DFT results

Q: What does hybrid DFT (HSE06) give for Zn2GeSiN4 (No. 121)?
A: The calculated band gap E_g is 3.22 eV.

Q: What does r2SCAN+rVV10 shifted to the HSE06 gap give for CsAuS3 (C2/c)?
A: The refractive index in the long-wavelength limit is 2.27, the optical dielectric constant is 5.15, the real refractive index (589 nm) is 2.41, the long-wavelength birefringence is 0.308, the birefringence (λ = 589 nm) is 0.380 and the Abbe number V_d is 11.

Q: What does DFT (r2SCAN) give for GaMnTiC (No. 164)?
A: The Ti-site V_zz is 2.35 ×10²¹ V/m², the asymmetry parameter of the electric field gradient at Ti is 0.00, the abs(C_Q) for Ti is 14.1 MHz, the highest Ti NQR frequency is 3.01 MHz, the Mn-site V_zz is -1.30 ×10²¹ V/m² and the asymmetry parameter of the electric field gradient at Mn is 0.00.

Task: estimate the DFT (r2SCAN) result for Pd2AuGa (P4/mmm).
Answer: intensity reflection coefficient at 450 nm 57 %, intensity reflection coefficient at 550 nm 65 %, intensity reflection coefficient at 633 nm 67 % and intensity reflection coefficient at 650 nm 67 %

Task: estimate the DFT (r2SCAN) result for GaCu3Sr4 (No. 25).
Answer: Ga-site V_zz -5.59 ×10²¹ V/m², asymmetry parameter of the electric field gradient at Ga 0.42, abs(C_Q) for Ga 23.1 MHz and highest Ga NQR frequency 11.9 MHz

Q: What does DFT (r2SCAN) give for CuRhNi3 (No. 11)?
A: The μ_0M_s is 0.61 T and the spin polarization at the Fermi level is -64 %.

Task: estimate the r2SCAN+U result for MnLiHP2O7 (No. 2).
Answer: V/N 10.7 A^3/atom

Q: What does DFT (r2SCAN) give for Al2NiSc3C (No. 227)?
A: The μ_0M_s is 0.022 T and the spin polarization at the Fermi level is 13 %.

Q: What does r2SCAN + SOC give for C10H11N3O5 (No. 2)?
A: The r²SCAN bandgap including SOC is 2.37 eV.

Q: What does DFT (r2SCAN) give for Ru2CoLaB2 (No. 65)?
A: The bulk modulus is 205 GPa.

Task: estimate the DFT (r2SCAN) result for 99Ru Mössbauer spectroscopy of RuNiGe4 (No. 140).
Answer: δ_IS (Ru, rel. to Ru metal) -0.40 mm/s, signed quadrupole coupling constant (QCC) of Ru 0.08 mm/s, Ru-site V_zz 0.99 ×10²¹ V/m² and asymmetry parameter of the electric field gradient at Ru 0.00

Task: estimate the hybrid DFT (HSE06) result for AlSO4F (No. 15).
Answer: calculated band gap E_g 8.41 eV

Task: estimate the r2SCAN+rVV10 result for C6H7NO3S (No. 29).
Answer: average QTAIM atomic volume of C 11.6 Å³, average QTAIM atomic volume of H 4.5 Å³, average QTAIM atomic volume of O 17.2 Å³, average QTAIM atomic volume of N 13.0 Å³ and average QTAIM atomic volume of S 5.2 Å³

Q: What does DFT (r2SCAN) give for Cu3Pt4O12 (Im-3)?
A: The magnetic moment is 0.00 μB/atom.

Task: estimate the r2SCAN+U result for FeCaP4O12 (No. 15).
Answer: average QTAIM atomic volume of Ca 11.8 Å³, average QTAIM atomic volume of Fe 9.6 Å³, average QTAIM atomic volume of P 2.9 Å³ and average QTAIM atomic volume of O 16.4 Å³

Task: estimate the r2SCAN+rVV10 result for C8H18N3OP (No. 2).
Answer: G-modulus 5.9 GPa, Young's modulus (Y) 15.2 GPa, Poisson ratio (ν) 0.28, D_calc 1.28 g cm⁻³, inverse volume compressibility 11.2 GPa and universal anisotropy index A^U 2.3